DFT results

Compound  Space group  Case  measured  Method  Theoretical bandgap energy [eV]
trigonal ordered AlAs₀.₂₅Sb₀.₇₅  #156  +3% uniaxial strain along [0001], other dimensions held  -  HSE06  0.87
tetragonal SrNi₂Si₂  #139  -3.6% biaxial strain in the (001) plane  -  HSE12s  0.00
ScSbSe  I4/mmm  on the lattice of ScAsSe  -  HSE06  0.00
orthorhombic Rb₂PdSe₂  #71  -  -  r2SCAN+D3(BJ)  1.11
tetragonal IrPt₄  #87  +2% uniaxial strain along [110]  -  HSE06  0.00
AlInSi2O7  C2  -  -  HSE06  5.46
Zr2PdZn3In2  P-4m2  on the lattice of Zr2PdCu3In2  -  r2SCAN  0.00
cubic calcium difluoride  #225  -  band gap = 12.6 eV  DD-PBE0  12.60
tetragonal Sc₃Zn₂Ga  #123  -  -  HSE06  0.00
tetragonal digallium trisulfide  #109  -  Ga2S3 (α, monoclinic, Cc): optical gap = 3.44 eV  HSE06  3.75
Y2NiZn  P4/mmm  -  -  HISS  0.00
orthorhombic Cs₂Li₄BiSb  #25  -  -  LDA  0.45
monoclinic ZrPd₄Pt₄  #8  -  -  AM05  0.00
cubic cadmium dibromide  #225  -  CdBr2 (R-3m): band gap = 4.47 eV  HSE06  1.39
trigonal ordered NbS₀.₇₅Se₁.₂₅  #156  +2.4% uniaxial strain along [1-100], other dimensions held  -  HSE06+D3(BJ)  0.00
hexagonal Zr₂CdZn₆  #191  -  -  HSE06  0.00